First-principles data

When C on Si's site with added F near the interface of SiO2 on the polar faces of 4H-SiC (5.8 Å into the 4H-SiC from interface 1, the Si face, (0001), of 4H-SiC against SiO2) is calculated with HSE06 (remark: one site in one model; shallow levels aren't counted; includes a wider rearrangement of the stack), the stable charge state at the VBM of 4H-SiC is 3 e and the equilibrium defect charge with E_F aligned to the bottom of the conduction band of 4H-SiC is -1 e.